At the scalar-relativistic PBE0 level, an isolated pair of neutral Na and Mo atoms (lowest electronic state found, relative to the separate atoms) (remark: not checked against measurements) shows a two-body interaction energy at 1.8 Å separation of 4.310 eV, a two-body interaction energy at 2 Å separation of 2.015 eV, a two-body interaction energy at 2.2 Å separation of 0.746 eV, a two-body interaction energy at 2.4 Å separation of 0.026 eV and a two-body interaction energy at 2.6 Å separation of -0.367 eV.